Computed values

BaVSn2F8 (P-1), (110) surface, 10.4 Å film / r2SCAN meta-GGA / specific surface energy 0.26 J/m2
TiCrMnAl (F-43m), (110) surface, 4.2 Å film / MACE-MPA-0 (machine-learned potential) / specific surface energy 1.90 J/m2
SrRhGa(1 0 0) slab (P4/nmm), 8.7 Å film / HSE06 hybrid DFT (remark: doubtful: it includes the strain energy of another functional's geometry) / specific surface energy 0.99 J/m2
Ga2Al2NP3(11-20) slab (R3m), 3.7 Å film / SevenNet-0+D3(BJ) (machine-learned potential) / specific surface energy 0.71 J/m2
Zr3PdAu2Zn3(10-10) slab (P-62m), 19.3 Å film / MACE-MPA-0 (machine-learned potential) / specific surface energy 1.61 J/m2
NaZnAsO4(1 0 0) slab (I-4), 5.1 Å film / SevenNet-l3i5 (machine-learned potential) / specific surface energy 0.35 J/m2
V3PdCu (I4mm), (110) surface, 6.4 Å film / optPBE-vdW (remark: doubtful: it includes the strain energy of another functional's geometry) / specific surface energy 2.15 J/m2
CsRhSe2(11-20) slab (P-3m1), 7.7 Å film / GGA-PBEsol / specific surface energy 0.51 J/m2
barite (BaSO4), (0 0 1) surface, 10.7 Å film / r2SCAN meta-GGA / specific surface energy 0.41 J/m2
CoNi3Cu2(0001) slab (P-3m1), 6.1 Å film / PET-OMat-S (machine-learned potential) / specific surface energy 2.14 J/m2
InSnBr3(0001) slab (R-3), 14.2 Å film / r2SCAN meta-GGA (remark: doubtful: it includes the strain energy of another functional's geometry) / specific surface energy 0.03 J/m2
Li2NbF6 (P-31m), (10-10) surface, 12.8 Å film / DFT-LDA (remark: doubtful: it includes the strain energy of another functional's geometry) / specific surface energy 0.51 J/m2
La2Cu6P3 (P-62m), (10-10) surface, 12.4 Å film / GGA-PBEsol / specific surface energy 1.03 J/m2
BaSbAs(11-20) slab (P3m1), 9.6 Å film / GGA-PBEsol / specific surface energy 0.43 J/m2
Sr2Ca4La(11-20) slab (P3m1), 9.7 Å film / MACE-MPA-0 (machine-learned potential) / specific surface energy 0.41 J/m2
LiAlH4 (I41/a), (001) surface, 7.8 Å film / GGA-PBEsol / specific surface energy 0.24 J/m2